First-principles data

Within PET-OMAD-S (machine-learned potential), ZnSn2Se3 (P-3m1, #164) is found to have an E_f of -0.42 eV atom⁻¹. Al6CuPt2NiCo2 (Pmm2, #25) was studied in DFT (r2SCAN), where its D(E) averaged from about 0.4 eV below to about 0.4 eV above EF equals 0.342 states/eV per atom. Within DFT (PBEsol), NiMn5O8 (R-3m, #166) (remark: not the ground state; doubtful: the cells may be in different spin or electronic states, so their differences needn't come from the stated change) is found to have an average volume per atom of 10.1 Å³/atom. Within DFT (PBE), half-Heusler PtYSb (+1% biaxial strain in the (001) plane) is found to have a strain energy Es of 2.412 meV per atom and a direction-averaged in-plane stress σip (positive for tension) of 1.566 GPa.